formula  case  method  remark  ΔrG(25 °C) [kJ/mol]
conversion of S(O)2(OH)(OOH) and SiH(SiH3)(OSiH3)2 to H2SO4 and SiH(OSiH3)3 in an aqueous medium  undissociated molecules at 1 mol/L in pure water, no explicit solvent  LC-ωPBE-D3(BJ)/SMD//B3LYP-D4  checked against only a few measurements  -566.0